DFT results

Formula	Symmetry	Theory	Result
scandium titanium nitride ScTiN$_{2}$	R$\bar{3}$m, No. 166	r²SCAN+DMFT at 600 K with no U on the anions	ratio of DMFT to DFT optical spectral weight up to 0.5 eV 97 %; T$_{vis}$ of a 10 nm film from DMFT 74.6 %; solar absorptivity of the planar metal surface from dynamical mean-field theory 45 %; α(633 nm) from DMFT 28.2 per μm; reflectance at a wavelength of 633 nm from dynamical mean-field theory 37 %; paramagnetic gap from the DMFT optics calculation 0.0 eV
Ni2N	P4/mmm	r²SCAN+DMFT at 600 K with no U on the anions	ratio of DMFT to DFT optical spectral weight up to 0.5 eV 84 %; visible light transmittance of a 10 nm metal film (DMFT) 32 %; flat-surface solar absorptivity calculated by DMFT 39.8 %; α(5000 nm) from DMFT 41.8 per μm; reflectance at a wavelength of 5000 nm from dynamical mean-field theory 94 %; paramagnetic gap from the DMFT optics calculation 0.0 eV
O3-NaTiO$_{2}$	-	r²SCAN+DMFT at 600 K with no U on the anions	ratio of DMFT to DFT optical spectral weight up to 0.5 eV 69 %; visible light transmittance of a 10 nm metal film (DMFT) 94 %; flat-surface solar absorptivity calculated by DMFT 68.7 %; α(5000 nm) from DMFT 27.9 per μm; reflectance at a wavelength of 5000 nm from dynamical mean-field theory 85 %; paramagnetic gap from the DMFT optics calculation 0.0 eV
zirconium titanium nitride Zr$_{2}$TiN$_{2}$	C2/m, No. 12	r²SCAN+DMFT at 600 K with no U on the anions	ratio of DMFT to DFT optical spectral weight up to 0.5 eV 102 %; T$_{vis}$ of a 10 nm film from DMFT 28.5 %; solar absorptivity of the planar metal surface from dynamical mean-field theory 45 %; α(633 nm) from DMFT 60.5 per μm; reflectance at a wavelength of 633 nm from dynamical mean-field theory 53 %; paramagnetic gap from the DMFT optics calculation 0.0 eV
ordered Hf$_{0.5}$Ti$_{2.5}$N$_{2}$	C2/m, No. 12	r²SCAN+DMFT at 600 K with no U on the anions	ratio of DMFT to DFT optical spectral weight up to 0.5 eV 97 %; visible light transmittance of a 10 nm metal film (DMFT) 28 %; flat-surface solar absorptivity calculated by DMFT 42.4 %; α(5000 nm) from DMFT 30.1 per μm; reflectance at a wavelength of 5000 nm from dynamical mean-field theory 87 %; paramagnetic gap from the DMFT optics calculation 0.0 eV
strontium nickel nitride Sr$_{3}$Ni$_{7}$N$_{4}$	Immm, No. 71	r²SCAN+DMFT at 600 K with no U on the anions	ratio of DMFT to DFT optical spectral weight up to 0.5 eV 95 %; visible light transmittance of a 10 nm metal film (DMFT) 57 %; flat-surface solar absorptivity calculated by DMFT 59.3 %; α(5000 nm) from DMFT 21.0 per μm; reflectance at a wavelength of 5000 nm from dynamical mean-field theory 73 %; paramagnetic gap from the DMFT optics calculation 0.0 eV
titanium tungsten nitride Ti$_{7}$WN$_{8}$	Fm$\bar{3}$m, No. 225	r²SCAN+DMFT at 600 K with no U on the anions	ratio of DMFT to DFT optical spectral weight up to 0.5 eV 86 %; visible light transmittance of a 10 nm metal film (DMFT) 58 %; flat-surface solar absorptivity calculated by DMFT 23.1 %; α(5000 nm) from DMFT 59.8 per μm; reflectance at a wavelength of 5000 nm from dynamical mean-field theory 94 %; paramagnetic gap from the DMFT optics calculation 0.0 eV
MAX-phase Ti$_{2}$GaN	-	r²SCAN+DMFT at 600 K with no U on the anions	ratio of DMFT to DFT optical spectral weight up to 0.5 eV 99 %; visible light transmittance of a 10 nm metal film (DMFT) 23 %; flat-surface solar absorptivity calculated by DMFT 44.2 %; α(5000 nm) from DMFT 32.0 per μm; reflectance at a wavelength of 5000 nm from dynamical mean-field theory 91 %; paramagnetic gap from the DMFT optics calculation 0.0 eV